Calculated properties

Within DFT (r2SCAN), brittle cleavage parallel to the (101̄1) crystallographic plane of ZrB₂ in P6/mmm, #191 (AlB₂ type structure, separation across a 1.45 Å gap, B/B terminations) is found to have a traction (at a rigid opening of 1.05 Å) of 35.8 GPa, a traction (at a rigid opening of 1.4 Å) of 23.3 GPa, a traction (at a rigid opening of 1.9 Å) of 8.60 GPa, a traction (at a rigid opening of 2.6 Å) of 2.40 GPa and a traction (at a rigid opening of 3.6 Å) of 0.64 GPa.
Brittle cleavage parallel to the (111) crystallographic plane of TiSi₂ in Fddd, #70 (C54 cell with b < a < c, bulk interplanar distance d = 0.93 Å at the cut, Si top layer on both cleavage surfaces) was studied in DFT (r2SCAN) (remark: r2SCAN probably overstates the clean faces' magnetism), where its traction (at a rigid opening of 0.15 Å) equals 15.4 GPa, its traction (at a rigid opening of 0.3 Å) equals 24.2 GPa, its traction (at a rigid opening of 0.45 Å) equals 28.2 GPa, its traction (at a rigid opening of 0.6 Å) equals 29.1 GPa, its traction (at a rigid opening of 0.8 Å) equals 27.6 GPa and its traction (at a rigid opening of 1.05 Å) equals 23.5 GPa.
Brittle cleavage parallel to the (101) crystallographic plane of ZrO₂ in P4₂/nmc, #137 (tetragonal phase, oxygen-terminated faces on both sides of a cut between planes 1.17 Å apart) was studied in DFT (r2SCAN), where its traction (at a rigid opening of 0.15 Å) equals 17.9 GPa, its traction (at a rigid opening of 0.3 Å) equals 24.0 GPa, its traction (at a rigid opening of 0.39 Å) equals 24.7 GPa, its traction (at a rigid opening of 0.45 Å) equals 24.4 GPa, its traction (at a rigid opening of 0.6 Å) equals 22.0 GPa and its traction (at a rigid opening of 0.8 Å) equals 17.7 GPa.
Within r2SCAN+rVV10, brittle cleavage parallel to the (001) crystallographic plane of SnO in P4/nmm, #129 (litharge prototype, split between atomic layers separated by 2.48 Å, both new surfaces ending in Sn) is found to have a traction (at a rigid opening of 1.4 Å) of 1.70 GPa, a traction (at a rigid opening of 1.9 Å) of 1.36 GPa, a traction (at a rigid opening of 2.6 Å) of 0.84 GPa and a traction (at a rigid opening of 3.6 Å) of 0.38 GPa.
Within DFT (r2SCAN), brittle cleavage parallel to the (111) crystallographic plane of RuTi in Pm3̄m, #221 (complementary Ti- and Ru-terminated surfaces, initial interplanar distance 0.89 Å at the cleavage plane) (remark: r2SCAN probably overstates the clean faces' magnetism) is found to have a traction (at a rigid opening of 1.05 Å) of 33.1 GPa, a traction (at a rigid opening of 1.4 Å) of 25.2 GPa, a traction (at a rigid opening of 1.9 Å) of 15.5 GPa, a traction (at a rigid opening of 2.6 Å) of 7.54 GPa and a traction (at a rigid opening of 3.6 Å) of 2.42 GPa.
Cleavage on the (001) plane of Rh2Si in Pnma (Co2Si-type structure, axes b < a < c, cut between atomic planes 0.80 Å apart, with Rh outermost on both sides) was studied in DFT (r2SCAN) (remark: r2SCAN probably overstates the clean faces' magnetism), where its traction (at a rigid opening of 1.05 Å) equals 23.2 GPa, its traction (at a rigid opening of 1.4 Å) equals 17.5 GPa, its traction (at a rigid opening of 1.9 Å) equals 10.4 GPa, its traction (at a rigid opening of 2.6 Å) equals 4.43 GPa and its traction (at a rigid opening of 3.6 Å) equals 1.16 GPa.
Within DFT (r2SCAN), cleavage through a sheet of interstitial H in the (0001) plane of Ru in P63/mmc (7.9 H per nm² or 1 per 2 primitive cells of the plane, neutral cell, cut between atomic planes 2.13 Å apart) is found to have a traction (at a rigid opening of 0.25 Å) of 28.0 GPa, a traction (at a rigid opening of 0.45 Å) of 33.6 GPa, a traction (at a rigid opening of 0.52 Å) of 33.8 GPa, a traction (at a rigid opening of 0.65 Å) of 33.0 GPa, a traction (at a rigid opening of 0.9 Å) of 28.3 GPa and a traction (at a rigid opening of 1.4 Å) of 16.1 GPa.
Decohesion at a (100) layer of magnesium atoms substituting for copper in Cu in Fm3̄m, #225 (3.92 Mg atoms/nm² (1 per 4 primitive surface cells), charge-neutral supercell, cleaved between atomic layers 1.79 Å apart) was studied in DFT (r2SCAN), where its traction (at a rigid opening of 0.25 Å) equals 15.8 GPa, its traction (at a rigid opening of 0.45 Å) equals 20.5 GPa, its traction (at a rigid opening of 0.59 Å) equals 21.2 GPa, its traction (at a rigid opening of 0.65 Å) equals 21.2 GPa, its traction (at a rigid opening of 0.9 Å) equals 18.9 GPa and its traction (at a rigid opening of 1.4 Å) equals 11.9 GPa.